Relaxed structures from a DFT study of Ru on Ir's site at the 1/2⟨110⟩ 60° dislocation in Ir (Fm-3m)

They can include metastable forms and reference structures, such as a clean host or a free molecule. Learned potentials proposed many of the starting structures, and made any amorphous part.

The defect in the dipole's cell (Ir629Ru), relaxed in PBEsol with the first 429 atoms held:
630
Lattice="41.2196 0 -0.6772 1.2199 26.5685 0.7014 0 0 8.1259" pbc="T T T"
Ir 34.02 0.874 -0.262
Ir 29.19 1.041 -0.292
Ir 24.336 1.26 -0.314
Ir 38.848 0.854 -0.192
Ir 35.643 3.057 -0.193
Ir 30.854 3.17 -0.224
Ir 26.027 3.374 -0.24
Ir 32.51 5.323 -0.163
Ir 27.737 5.492 -0.171
Ir 22.82 5.698 -0.175
Ir 40.429 3.069 -0.131
Ir 37.247 5.254 -0.142
Ir 34.148 7.5 -0.118
Ir 29.502 7.641 -0.119
Ir 24.94 7.872 -0.109
Ir 20.484 8.04 -0.073
Ir 31.114 9.81 -0.072
Ir 26.536 10.019 -0.053
Ir 16.011 7.983 0.024
Ir 21.998 10.23 -0.01
Ir 32.693 11.983 -0.032
Ir 28.119 12.183 -0.007
Ir 23.564 12.403 0.025
Ir 29.71 14.351 0.036
Ir 17.475 10.246 0.074
Ir 19.005 12.484 0.07
Ir 25.146 14.57 0.064
Ir 15.953 14.682 0.139
Ir 20.551 14.695 0.09
Ir 31.289 16.51 0.081
Ir 26.728 16.74 0.107
Ir 22.118 16.889 0.12
Ir 12.946 10.178 0.213
Ir 14.444 12.432 0.158
Ir 28.342 18.902 0.157
Ir 23.715 19.074 0.159
Ir 30.177 21.048 0.21
Ir 25.382 21.24 0.206
Ir 11.497 7.925 0.259
Ir 31.897 23.159 0.285
Ir 27.056 23.379 0.269
Ir 28.732 25.497 0.338
Ir 23.893 25.694 0.313
Ir 33.594 25.281 0.363
Ir 2.463 0.949 0.604
Ir 3.997 3.19 0.607
Ir 0.762 5.301 0.563
Ir 5.506 5.436 0.586
Ir 7.292 1.122 0.678
Ir 8.803 3.365 0.669
Ir 10.305 5.602 0.677
Ir 12.145 1.304 0.775
Ir 17.028 1.386 0.948
Ir 13.699 3.519 0.879
Ir 21.9 1.357 1.022
Ir 18.641 3.585 1.041
Ir 36.431 0.846 1.119
Ir 31.609 0.943 1.074
Ir 26.766 1.15 1.052
Ir 33.252 3.097 1.143
Ir 28.447 3.265 1.122
Ir 23.597 3.489 1.104
Ir 15.245 5.711 1.092
Ir 38.034 3.048 1.187
Ir 34.88 5.274 1.2
Ir 39.614 5.263 1.228
Ir 30.131 5.398 1.186
Ir 25.317 5.599 1.183
Ir 20.22 5.746 1.175
Ir 36.484 7.469 1.239
Ir 31.819 7.558 1.235
Ir 27.206 7.746 1.238
Ir 18.258 8.008 1.315
Ir 22.705 7.995 1.259
Ir 33.421 9.737 1.276
Ir 28.818 9.905 1.289
Ir 24.265 10.141 1.319
Ir 30.401 12.073 1.334
Ir 19.733 10.259 1.379
Ir 25.842 12.299 1.363
Ir 21.284 12.469 1.398
Ir 27.432 14.466 1.405
Ir 22.851 14.649 1.43
Ir 13.752 7.978 1.495
Ir 15.216 10.219 1.49
Ir 16.726 12.467 1.462
Ir 13.652 14.636 1.533
Ir 18.251 14.704 1.465
Ir 29.015 16.632 1.451
Ir 24.428 16.827 1.468
Ir 15.171 16.891 1.512
Ir 19.802 16.921 1.481
Ir 30.62 18.785 1.506
Ir 12.038 19.034 1.535
Ir 26.037 19 1.513
Ir 16.707 19.131 1.51
Ir 21.382 19.122 1.511
Ir 13.537 21.285 1.504
Ir 18.272 21.353 1.531
Ir 10.291 23.387 1.456
Ir 15.081 23.522 1.514
Ir 11.82 25.629 1.454
Ir 12.154 12.372 1.579
Ir 32.638 20.94 1.566
Ir 27.77 21.151 1.564
Ir 23.007 21.306 1.554
Ir 29.471 23.274 1.63
Ir 24.653 23.467 1.613
Ir 19.867 23.557 1.579
Ir 16.652 25.742 1.564
Ir 21.483 25.749 1.647
Ir 9.222 7.81 1.74
Ir 10.664 10.097 1.656
Ir 36.027 25.218 1.743
Ir 31.159 25.386 1.703
Ir 26.309 25.604 1.682
Ir 0.049 0.886 1.904
Ir 1.602 3.119 1.934
Ir 3.131 5.362 1.928
Ir 4.875 1.031 1.997
Ir 6.399 3.274 1.99
Ir 7.892 5.521 1.958
Ir 9.719 1.218 2.072
Ir 11.224 3.461 2.081
Ir 14.583 1.353 2.225
Ir 19.468 1.397 2.347
Ir 16.165 3.555 2.34
Ir 12.782 5.647 2.277
Ir 34.02 0.874 2.447
Ir 29.19 1.041 2.416
Ir 24.336 1.26 2.395
Ir 21.138 3.581 2.435
Ir 38.848 0.854 2.517
Ir 35.643 3.057 2.515
Ir 30.854 3.17 2.485
Ir 26.027 3.374 2.469
Ir 32.51 5.323 2.546
Ir 27.737 5.492 2.538
Ir 17.706 5.741 2.507
Ir 22.82 5.698 2.534
Ir 40.429 3.069 2.577
Ir 37.247 5.254 2.567
Ir 34.148 7.5 2.59
Ir 29.502 7.641 2.589
Ir 24.94 7.872 2.6
Ir 20.484 8.04 2.636
Ir 31.114 9.81 2.636
Ir 16.011 7.983 2.732
Ir 26.536 10.019 2.656
Ir 21.998 10.23 2.698
Ir 32.693 11.983 2.677
Ir 28.119 12.183 2.702
Ir 23.564 12.403 2.733
Ir 29.71 14.351 2.745
Ir 17.475 10.246 2.783
Ir 19.005 12.484 2.778
Ir 25.146 14.57 2.772
Ir 15.953 14.682 2.848
Ir 20.551 14.695 2.799
Ir 31.289 16.51 2.79
Ir 26.728 16.74 2.816
Ir 17.486 16.921 2.847
Ir 22.118 16.889 2.828
Ir 11.166 21.22 2.848
Ir 12.688 23.464 2.837
Ir 9.407 25.544 2.772
Ir 12.946 10.178 2.922
Ir 14.444 12.432 2.867
Ir 12.857 16.839 2.896
Ir 28.342 18.902 2.866
Ir 14.371 19.093 2.871
Ir 19.045 19.142 2.863
Ir 23.715 19.074 2.867
Ir 30.177 21.048 2.919
Ir 25.382 21.24 2.915
Ir 15.905 21.333 2.87
Ir 20.639 21.343 2.898
Ir 17.475 23.554 2.904
Ir 14.233 25.7 2.857
Ir 11.497 7.925 2.968
Ir 31.897 23.159 2.993
Ir 27.056 23.379 2.977
Ir 22.258 23.529 2.953
Ir 28.732 25.497 3.046
Ir 23.893 25.694 3.022
Ir 19.07 25.762 2.969
Ir 33.594 25.281 3.072
Ir 2.463 0.949 3.312
Ir 3.997 3.19 3.316
Ir 0.762 5.301 3.272
Ir 5.506 5.436 3.295
Ir 7.292 1.122 3.386
Ir 8.803 3.365 3.377
Ir 10.305 5.602 3.386
Ir 12.145 1.304 3.484
Ir 13.699 3.519 3.587
Ir 17.028 1.386 3.657
Ir 21.9 1.357 3.731
Ir 18.641 3.585 3.749
Ir 36.431 0.846 3.828
Ir 31.609 0.943 3.783
Ir 26.766 1.15 3.761
Ir 28.447 3.265 3.831
Ir 23.597 3.489 3.813
Ir 15.245 5.711 3.801
Ir 38.034 3.048 3.895
Ir 33.252 3.097 3.852
Ir 34.88 5.274 3.908
Ir 39.614 5.263 3.937
Ir 30.131 5.398 3.894
Ir 25.317 5.599 3.892
Ir 20.22 5.746 3.883
Ir 36.484 7.469 3.947
Ir 31.819 7.558 3.943
Ir 27.206 7.746 3.947
Ir 18.258 8.008 4.023
Ir 22.705 7.995 3.968
Ir 33.421 9.737 3.985
Ir 28.818 9.905 3.998
Ir 24.265 10.141 4.028
Ir 30.401 12.073 4.043
Ir 19.733 10.259 4.088
Ir 25.842 12.299 4.071
Ir 21.284 12.469 4.106
Ir 27.432 14.466 4.114
Ir 22.851 14.649 4.139
Ir 13.752 7.978 4.203
Ir 15.216 10.219 4.199
Ir 16.726 12.467 4.17
Ir 13.652 14.636 4.241
Ir 18.251 14.704 4.174
Ir 29.015 16.632 4.16
Ir 24.428 16.827 4.177
Ir 15.171 16.891 4.221
Ir 19.802 16.921 4.19
Ir 30.62 18.785 4.215
Ir 12.038 19.034 4.244
Ir 26.037 19 4.222
Ir 16.707 19.132 4.218
Ir 21.382 19.122 4.219
Ir 13.537 21.285 4.213
Ir 18.272 21.353 4.239
Ir 10.291 23.387 4.164
Ir 15.081 23.522 4.222
Ir 11.82 25.629 4.163
Ir 12.154 12.372 4.288
Ir 32.638 20.94 4.275
Ir 27.77 21.151 4.273
Ir 23.007 21.306 4.263
Ir 29.471 23.274 4.339
Ir 24.653 23.467 4.322
Ir 19.867 23.557 4.287
Ir 16.652 25.742 4.273
Ir 9.222 7.81 4.449
Ir 10.664 10.097 4.365
Ir 31.159 25.386 4.411
Ir 26.309 25.604 4.39
Ir 21.483 25.749 4.355
Ir 36.027 25.218 4.452
Ir 0.049 0.886 4.613
Ir 1.602 3.119 4.642
Ir 3.131 5.362 4.637
Ir 4.875 1.031 4.705
Ir 6.399 3.274 4.699
Ir 7.892 5.521 4.667
Ir 9.719 1.218 4.78
Ir 11.224 3.461 4.79
Ir 14.583 1.353 4.933
Ir 16.165 3.555 5.048
Ir 12.782 5.647 4.985
Ir 29.19 1.041 5.125
Ir 24.336 1.26 5.103
Ir 19.468 1.397 5.056
Ir 21.138 3.581 5.144
Ir 34.02 0.874 5.156
Ir 38.848 0.854 5.226
Ir 35.643 3.057 5.224
Ir 30.854 3.17 5.194
Ir 26.027 3.374 5.178
Ir 27.737 5.492 5.246
Ir 17.706 5.741 5.216
Ir 22.82 5.698 5.243
Ir 40.429 3.069 5.286
Ir 32.51 5.323 5.254
Ir 37.247 5.254 5.275
Ir 34.148 7.5 5.299
Ir 29.502 7.641 5.298
Ir 24.94 7.872 5.308
Ir 20.484 8.04 5.344
Ir 31.114 9.81 5.345
Ir 16.011 7.983 5.441
Ir 26.536 10.019 5.365
Ir 21.998 10.23 5.407
Ir 32.693 11.983 5.385
Ir 28.119 12.183 5.411
Ir 23.564 12.403 5.442
Ir 17.475 10.246 5.492
Ir 19.005 12.484 5.487
Ir 29.71 14.351 5.454
Ir 25.146 14.57 5.481
Ir 20.551 14.695 5.508
Ir 31.289 16.51 5.499
Ir 26.728 16.74 5.525
Ir 22.118 16.889 5.537
Ir 12.688 23.464 5.546
Ir 9.407 25.544 5.481
Ir 12.946 10.178 5.63
Ir 14.444 12.432 5.576
Ir 15.953 14.682 5.556
Ir 12.857 16.839 5.605
Ir 17.486 16.921 5.556
Ir 28.342 18.902 5.574
Ir 14.371 19.093 5.58
Ir 19.045 19.142 5.572
Ir 23.715 19.074 5.576
Ir 30.177 21.048 5.628
Ir 11.166 21.22 5.557
Ir 25.382 21.24 5.623
Ir 15.905 21.333 5.579
Ir 20.639 21.343 5.607
Ir 17.475 23.554 5.613
Ir 14.233 25.7 5.565
Ir 11.497 7.925 5.676
Ir 31.897 23.159 5.702
Ir 27.056 23.379 5.686
Ir 22.258 23.529 5.662
Ir 23.893 25.694 5.73
Ir 19.07 25.762 5.678
Ir 33.594 25.281 5.78
Ir 28.732 25.497 5.755
Ir 2.463 0.949 6.021
Ir 3.997 3.19 6.024
Ir 0.762 5.301 5.981
Ir 5.506 5.436 6.003
Ir 7.292 1.122 6.095
Ir 8.803 3.365 6.086
Ir 10.305 5.602 6.094
Ir 12.145 1.304 6.192
Ir 13.699 3.519 6.296
Ir 17.028 1.386 6.366
Ir 21.9 1.357 6.439
Ir 36.431 0.846 6.537
Ir 31.609 0.943 6.492
Ir 26.766 1.15 6.47
Ir 28.447 3.265 6.539
Ir 23.597 3.489 6.521
Ir 18.641 3.585 6.458
Ir 15.245 5.711 6.509
Ir 38.034 3.048 6.604
Ir 33.252 3.097 6.561
Ir 34.88 5.274 6.617
Ir 39.614 5.263 6.645
Ir 30.131 5.398 6.603
Ir 25.317 5.599 6.6
Ir 20.22 5.746 6.592
Ir 36.484 7.469 6.656
Ir 31.819 7.558 6.652
Ir 27.206 7.746 6.655
Ir 18.258 8.008 6.732
Ir 22.705 7.995 6.677
Ir 33.421 9.737 6.694
Ir 28.818 9.905 6.707
Ir 24.265 10.141 6.737
Ir 19.733 10.259 6.796
Ir 30.401 12.073 6.752
Ir 25.842 12.299 6.78
Ir 21.284 12.469 6.815
Ir 27.432 14.466 6.823
Ir 22.851 14.649 6.848
Ir 13.752 7.978 6.912
Ir 15.216 10.219 6.908
Ir 16.726 12.467 6.879
Ir 18.251 14.704 6.882
Ir 29.015 16.632 6.869
Ir 24.428 16.827 6.886
Ir 15.171 16.891 6.929
Ir 19.802 16.921 6.899
Ir 30.62 18.785 6.923
Ir 26.037 19 6.931
Ir 16.707 19.132 6.927
Ir 21.382 19.122 6.928
Ir 13.537 21.285 6.922
Ir 18.272 21.353 6.948
Ir 10.291 23.387 6.873
Ir 15.081 23.522 6.931
Ir 11.82 25.629 6.871
Ir 12.154 12.372 6.997
Ir 13.652 14.636 6.95
Ir 12.038 19.034 6.952
Ir 32.638 20.94 6.983
Ir 27.77 21.151 6.981
Ir 23.007 21.306 6.971
Ir 29.471 23.274 7.048
Ir 24.653 23.467 7.03
Ir 19.867 23.557 6.996
Ir 16.652 25.742 6.982
Ir 10.664 10.097 7.074
Ir 31.159 25.386 7.12
Ir 26.309 25.604 7.099
Ir 21.483 25.749 7.064
Ir 9.222 7.81 7.158
Ir 36.027 25.218 7.16
Ir 0.049 0.886 7.322
Ir 3.131 5.362 7.346
Ir 4.875 1.031 7.414
Ir 1.602 3.119 7.351
Ir 6.399 3.274 7.407
Ir 7.892 5.521 7.376
Ir 9.719 1.218 7.489
Ir 11.224 3.461 7.498
Ir 14.583 1.353 7.642
Ir 12.782 5.647 7.694
Ir 19.468 1.397 7.765
Ir 16.165 3.555 7.757
Ir 21.138 3.581 7.852
Ir 17.706 5.741 7.925
Ir 9.407 25.544 8.19
Ir 12.857 16.839 8.313
Ir 17.486 16.921 8.265
Ir 14.371 19.093 8.289
Ir 19.045 19.142 8.28
Ir 11.166 21.22 8.266
Ir 15.905 21.333 8.287
Ir 20.639 21.343 8.316
Ir 12.688 23.464 8.254
Ir 17.475 23.554 8.321
Ir 14.233 25.7 8.274
Ir 22.258 23.529 8.371
Ir 19.07 25.762 8.387
Ir 38.822 7.468 -0.115
Ir 35.735 9.694 -0.085
Ir 40.367 9.702 -0.111
Ir 37.292 11.902 -0.064
Ir 38.825 14.132 -0.052
Ir 40.348 16.377 -0.068
Ir 41.806 18.613 -0.058
Ir 34.266 14.157 0.003
Ir 35.823 16.353 0.029
Ir 37.311 18.58 0.092
Ir 32.864 18.651 0.14
Ir 11.351 14.57 0.23
Ir 35.217 20.876 0.217
Ir 9.859 12.287 0.304
Ir 40.241 20.879 0.27
Ir 36.831 23.016 0.337
Ir 8.376 9.992 0.387
Ir 5.269 12.092 0.449
Ir 6.759 14.385 0.361
Ir 38.463 25.213 0.426
Ir 2.274 7.549 0.544
Ir 6.922 7.704 0.468
Ir 3.773 9.812 0.504
Ir 2.168 14.223 0.525
Ir 3.656 16.477 0.454
Ir 41.781 23.071 0.467
Ir 0.672 11.956 0.554
Ir 41.159 7.497 1.235
Ir 38.051 9.682 1.26
Ir 34.992 11.925 1.309
Ir 39.59 11.911 1.266
Ir 36.546 14.124 1.335
Ir 41.109 14.171 1.255
Ir 38.084 16.353 1.338
Ir 3.971 20.986 1.339
Ir 2.131 25.278 1.271
Ir 31.986 14.239 1.375
Ir 33.557 16.404 1.414
Ir 39.549 18.619 1.398
Ir 5.481 23.209 1.389
Ir 6.987 25.452 1.382
Ir 35.088 18.575 1.476
Ir 8.788 21.141 1.481
Ir 9.054 14.484 1.645
Ir 10.546 16.769 1.584
Ir 7.397 18.868 1.627
Ir 37.769 20.858 1.584
Ir 7.564 12.187 1.736
Ir 5.949 16.578 1.71
Ir 39.316 23.04 1.739
Ir 34.341 23.053 1.657
Ir 6.079 9.894 1.807
Ir 4.464 14.288 1.796
Ir 40.908 25.24 1.845
Ir 4.603 7.619 1.871
Ir 1.461 9.749 1.895
Ir 2.971 12.014 1.86
Ru 1.383 16.417 1.886
Ir 2.836 18.643 1.854
Ir 1.48 20.931 2.426
Ir 38.822 7.468 2.594
Ir 35.734 9.694 2.624
Ir 40.367 9.702 2.598
Ir 37.292 11.902 2.645
Ir 40.347 16.376 2.627
Ir 41.81 18.611 2.644
Ir 38.825 14.132 2.655
Ir 34.266 14.157 2.712
Ir 35.823 16.353 2.737
Ir 3.044 23.115 2.664
Ir 4.559 25.356 2.693
Ir 37.311 18.58 2.8
Ir 32.864 18.651 2.849
Ir 6.394 21.055 2.807
Ir 7.887 23.301 2.781
Ir 11.351 14.57 2.939
Ir 9.711 18.96 2.923
Ir 35.217 20.876 2.926
Ir 9.859 12.287 3.013
Ir 8.243 16.68 2.993
Ir 40.238 20.881 2.978
Ir 36.831 23.016 3.046
Ir 8.376 9.992 3.096
Ir 6.759 14.385 3.07
Ir 3.655 16.476 3.149
Ir 5.105 18.753 3.079
Ir 38.463 25.213 3.135
Ir 6.922 7.704 3.177
Ir 3.773 9.812 3.212
Ir 5.269 12.092 3.157
Ir 2.17 14.22 3.221
Ir 41.78 23.071 3.174
Ir 2.273 7.549 3.253
Ir 0.672 11.956 3.261
Ir 41.159 7.496 3.943
Ir 38.051 9.683 3.968
Ir 34.992 11.924 4.017
Ir 39.592 11.914 3.974
Ir 36.546 14.123 4.043
Ir 41.106 14.162 3.963
Ir 38.082 16.353 4.049
Ir 3.97 20.985 4.048
Ir 2.131 25.278 3.98
Ir 31.987 14.239 4.084
Ir 33.558 16.404 4.123
Ir 39.55 18.617 4.105
Ir 5.482 23.209 4.098
Ir 6.988 25.452 4.091
Ir 35.088 18.575 4.184
Ir 8.788 21.142 4.19
Ir 10.545 16.769 4.293
Ir 7.397 18.868 4.335
Ir 37.768 20.859 4.293
Ir 7.565 12.187 4.444
Ir 9.053 14.484 4.354
Ir 5.949 16.578 4.42
Ir 39.317 23.039 4.447
Ir 34.341 23.053 4.366
Ir 6.079 9.894 4.516
Ir 4.463 14.288 4.505
Ir 4.603 7.62 4.58
Ir 1.461 9.748 4.604
Ir 2.972 12.009 4.571
Ir 1.388 16.408 4.579
Ir 2.838 18.653 4.56
Ir 40.908 25.24 4.554
Ir 1.481 20.936 5.135
Ir 38.822 7.468 5.302
Ir 35.735 9.694 5.332
Ir 40.367 9.702 5.307
Ir 40.344 16.377 5.341
Ir 37.293 11.902 5.354
Ir 38.826 14.133 5.365
Ir 34.266 14.157 5.421
Ir 35.823 16.353 5.446
Ir 41.806 18.623 5.358
Ir 3.046 23.116 5.373
Ir 4.559 25.356 5.402
Ir 37.311 18.581 5.509
Ir 6.394 21.055 5.516
Ir 7.888 23.301 5.489
Ir 11.351 14.57 5.647
Ir 32.864 18.651 5.557
Ir 9.711 18.96 5.632
Ir 35.216 20.876 5.635
Ir 9.859 12.287 5.722
Ir 8.242 16.68 5.702
Ir 40.241 20.88 5.687
Ir 8.376 9.992 5.804
Ir 6.759 14.384 5.778
Ir 5.105 18.753 5.789
Ir 36.831 23.016 5.755
Ir 38.463 25.212 5.843
Ir 6.922 7.704 5.885
Ir 3.773 9.812 5.92
Ir 5.27 12.092 5.866
Ir 2.171 14.214 5.936
Ir 3.66 16.477 5.865
Ir 41.781 23.072 5.884
Ir 2.273 7.549 5.961
Ir 0.672 11.954 5.971
Ir 41.159 7.496 6.652
Ir 38.051 9.683 6.677
Ir 34.992 11.924 6.726
Ir 39.591 11.914 6.683
Ir 41.105 14.162 6.673
Ir 2.131 25.278 6.689
Ir 36.546 14.123 6.752
Ir 31.987 14.239 6.793
Ir 33.558 16.404 6.831
Ir 38.083 16.353 6.755
Ir 39.55 18.617 6.813
Ir 3.969 20.985 6.757
Ir 5.481 23.209 6.807
Ir 6.988 25.452 6.799
Ir 35.089 18.575 6.893
Ir 8.788 21.142 6.899
Ir 10.545 16.769 7.001
Ir 7.398 18.869 7.043
Ir 37.769 20.858 7.001
Ir 9.053 14.484 7.063
Ir 5.951 16.578 7.126
Ir 34.341 23.053 7.074
Ir 6.079 9.894 7.225
Ir 7.565 12.187 7.153
Ir 4.463 14.289 7.213
Ir 39.317 23.039 7.156
Ir 4.603 7.619 7.288
Ir 1.461 9.748 7.313
Ir 2.973 12.009 7.276
Ir 1.383 16.413 7.322
Ir 2.839 18.651 7.27
Ir 40.908 25.24 7.263
Ir 1.48 20.933 7.843
Ir 3.046 23.116 8.081
Ir 4.559 25.356 8.11
Ir 6.394 21.055 8.224
Ir 7.888 23.301 8.198
Ir 9.711 18.96 8.34
Ir 8.243 16.68 8.411
Ir 5.106 18.752 8.498
